trigonal As1 Ga6 N2 P3 [P3m1, no. 156], point defect Va_N^{0} (site 1 of 2), 36-site supercell by PBEsol+D3(BJ) → calculated ε(lowest unoccupied) − ε(highest occupied) 0.000 eV